| Crystal | System | Theory | Remark | Result |
|---|---|---|---|---|
| amorphous HfO2 with 6.7 OH per nm² | reaction [C5H7O2]* + Hf(MeCp)2Me2 → Me* + [C5H7O2]Hf(MeCp)2Me* (Hf(MeCp)2Me2 = dimethylbis(methylcyclopentadienyl)hafnium) at a full inhibitor layer of acetylacetone (enol) (bound by Hacac + OH* → C5H7O2* + H2O; 3.3 per nm²), 1.19 nm² cell, gas at 10 Pa | transition-state theory on HSE06-D3(BJ)//r²SCAN+rVV10 | not checked against measurements; from a constrained structure, not a true saddle; one patch of a glass that a learned potential made; with estimated vibrations | Arrhenius parameter Ea for the rate constant from the adsorbed state at 250 °C 3.02 eV; log10 of the first-order rate constant for reaction of the adsorbed species, in s⁻¹, at 250 °C -17.8; log10 γ (γ = reaction probability per collision) at 250 °C -29.7 |
| Cu(111) (clean surface) | reaction Ru(tmm)(CO)3 → Ru(tmm)(CO)2* + CO* (Ru(tmm)(CO)3 = tricarbonyl(trimethylenemethane)ruthenium) at a full inhibitor layer of 1-hexene (bound by BuCHCH2 → C6H11* + ½ H2; 2.7 per nm²), less one molecule per cell,, 1.48 nm² surface unit cell, gas-phase pressure of 10 Pa | transition-state theory on rev-vdW-DF2//r²SCAN+rVV10 | not checked against measurements; an unconfirmed saddle; the inhibitors move aside, over an unknown barrier; with estimated vibrations | Arrhenius parameter Ea for the rate constant from the adsorbed state at 250 °C 0.50 eV; log10 of the first-order rate constant for reaction of the adsorbed species, in s⁻¹, at 250 °C 8.3; log10(k_rev/s⁻¹) at 250 °C 1.8; log10 of the forward rate per site in s⁻¹ at 250 °C, ignoring the reverse reaction -1.2 |